First-principles data

When the cubic Os2ZrSi(110) surface in Fm-3m is calculated with r²SCAN, the surface energy is 2.2 J/m².
When the rock-salt SnTe(100) surface is calculated with r²SCAN+rVV10, the surface energy is 0.3 J/m².
We ran r²SCAN+rVV10 on the monoclinic Ba2BeIn2Se6(021) surface in Cc (remark: perhaps lowered by a distortion) and found that its surface energy is 0.4 J/m².
When the orthorhombic Nb3Rh11Cu4(010) surface in Cmmm is calculated with r²SCAN, the surface energy is 1.8 J/m².
We ran r²SCAN on the rhombohedral Zn8Be24PdTe31(01-12) surface in R3m and found that its surface energy is 0.4 J/m².
We ran r²SCAN on the cubic NiGaSi(210) surface in F-43m (spin polarization neglected) and found that its surface energy is 1.6 J/m².
We ran r²SCAN+rVV10 on the orthorhombic Sr2HfSe4(111) surface in Pbam and found that its surface energy is 0.6 J/m².
We ran r²SCAN+rVV10 on the trigonal LaO(0001) surface in P-3m1 and found that its surface energy is 0.8 J/m².
We ran r²SCAN+U+rVV10 on the orthorhombic CuReO4(021) surface in Cmcm and found that its surface energy is 0.4 J/m².
We ran r²SCAN on the rhombohedral Ba7V4O17(11-26) surface in R-3m (remark: perhaps lowered by a distortion) and found that its surface energy is 0.5 J/m².
We ran r²SCAN+rVV10 on the hexagonal KNbTe2(10-12) surface in P6_3/mmc and found that its surface energy is 0.5 J/m².
When the triclinic Mg6Cd6Sn12BiP23(12-2) surface in P1 is calculated with r²SCAN (remark: may be polar), the surface energy is 0.8 J/m².
When the monoclinic Ba2CaB2N4(110) surface in C2/m is calculated with r²SCAN+rVV10, the surface energy is 0.9 J/m².
When the (10-11) surface of Ta2C in P63/mmc is calculated with r²SCAN, the surface energy is 2.7 J/m².
We ran r²SCAN on the (001) surface of Sr16Bi7PdPtSc7O48 in P-1 and found that its surface energy is 1.2 J/m².
When the trigonal YSn4Te2(0001) surface in P-3m1 is calculated with r²SCAN, the surface energy is 0.0 J/m².